DFT results

tetragonal MgNi2Be2 [I4/mmm, #139] | r2SCAN | ΔH_f -0.12 eV/atom
trigonal LiTlMg2Te3 [P3m1, #156] | r2SCAN | atomic volume 32.1 Å^3/atom
cubic Zr4C3O [Pm-3m, #221] | phonons alone in r2SCAN, at 300 K | electron λ_mfp (300 K, r2SCAN) 7.5 nm
hexagonal NaPbF3 [P63, #173] | r2SCAN | hydrostatic piezoelectric coefficient d_h 38.1 pC/N | algebraically smallest principal piezoelectric strain constant under a polar-axis field 9.1 pC/N | largest shear component of the piezoelectric tensor d_ij 29.0 pC/N | maximum thickness-shear electromechanical coupling coefficient k² 15.7 %
rhombohedral Ni3InPbS2 [R-3m, #166] | r2SCAN | mass per unit volume 7.79 g/cm^3 | E_compound − E_competing phases 17 meV per atom | E_coh per atom 4.00 eV/atom | electronic DOS g(E_F) 0.37 per eV per atom
Cu3Te2 [P4mm] | r2SCAN+rVV10 | magnetic moment 0.00 μ_B/atom
monoclinic HgZn2S3 [Cc, #9] | r2SCAN+rVV10 | frequency of the lowest Γ-point optical mode 34 cm-1 | highest Γ-point phonon frequency including LO–TO splitting 343 cm-1
hexagonal ScZn3 [P63/mmc, #194] | r2SCAN+rVV10 | mass per unit volume 6.31 g/cm^3 | E_compound − E_competing phases 29 meV per atom | E_coh per atom 2.65 eV/atom | electronic DOS g(E_F) 0.41 per eV per atom
orthorhombic K2WS4 [Pnma, #62] | r2SCAN+rVV10 | calculated lowest direct bandgap 2.00 eV
tetragonal Ba2ZrSnO6 [P4/mmm, #123] | r2SCAN | mass per unit volume 6.66 g/cm^3 | E_compound − E_competing phases 8 meV per atom | E_coh per atom 6.05 eV/atom
YGaTe2 [R-3m] | r2SCAN | mass per unit volume 5.47 g/cm^3 | E_compound − E_competing phases 100 meV per atom | E_coh per atom 3.95 eV/atom
orthorhombic BaYCuSe3 [Cmcm, #63] | r2SCAN+rVV10 | static dielectric constant ε_0 14.2
CaMgSi [P4/nmm] | an independent-particle absorption spectrum (r2SCAN, shifted to G0W0's gap) | calculated absorption onset relative to the band gap 0.11 eV
tetragonal SrAl4 [I4/mmm, #139] | r2SCAN | integrated solar absorptance A_sol of an optically flat surface 40 % | LSPR quality factor −ε′/ε″ (λ = 300 nm) 1.43 | reflectivity R(λ = 300 nm) 72 % | daylight transmittance at a film thickness of 10 nm 13 % | ΔR between polarizations at 300 nm 4 points | ratio of the two largest principal plasma energies (smaller/larger) 1
BaZrN2 [P4/nmm] | r2SCAN+rVV10 | static dielectric constant ε_0 28.4
monoclinic Rb2CaSnO4 [P2/m, #10] | r2SCAN | mass per unit volume 5.12 g/cm^3 | E_compound − E_competing phases 51 meV per atom | E_coh per atom 4.35 eV/atom